First-principles data

CuRu₃ [Pm3̄m], (111) facet, 8.6 Å thick film
functional: r2SCAN
density of states within about 0.2 eV of the Fermi level: 0.985 states/eV per atom
spin polarisation near the Fermi level: 19.37 %
largest spin moment on one atom: 0.836 μB

NbWGeSi₃ [Amm2]
functional: PBEsol
density of states within about 0.2 eV of the Fermi level: 0.265 states/eV per atom

MoRu [P6̄m2], (112̄0) facet, 9.6 Å thick film
functional: PBE
density of states within about 0.2 eV of the Fermi level: 0.995 states/eV per atom

L10 PdAu [P4/mmm]
functional: PBE
remark: doubtful
density of states within about 0.2 eV of the Fermi level: 0.646 states/eV per atom

Ga₃NPAs [Cm]
functional: vdW-DF-cx
density of states within about 0.2 eV of the Fermi level: 0.014 states/eV per atom

TiRuNiAl [P4mm], (110) surface, 8.6 Å film
functional: PBEsol
density of states within about 0.2 eV of the Fermi level: 0.484 states/eV per atom

HfWO₄ [Cmmm], (010) facet, 3.5 Å thick film
functional: PBE
density of states within about 0.2 eV of the Fermi level: 0.467 states/eV per atom

TiSiGe [F222], (110) facet, 6.3 Å thick film
functional: PBEsol
density of states within about 0.2 eV of the Fermi level: 0.512 states/eV per atom

HfTa₂C₃ [I4/mmm], (001) facet, 13.5 Å thick film
functional: r2SCAN+SOC
density of states within about 0.2 eV of the Fermi level: 0.304 states/eV per atom

NiSi₂ [I4/mcm], (100) facet, 11.0 Å thick film
functional: r2SCAN
density of states within about 0.2 eV of the Fermi level: 0.286 states/eV per atom

TiMoCoAu [P4mm], (110) facet, 6.7 Å thick film
functional: PBE
density of states within about 0.2 eV of the Fermi level: 1.310 states/eV per atom

Co₂NiSi₆ [I4/mmm], (100) facet, 3.8 Å thick film
functional: PBEsol
remark: doubtful
density of states within about 0.2 eV of the Fermi level: 0.512 states/eV per atom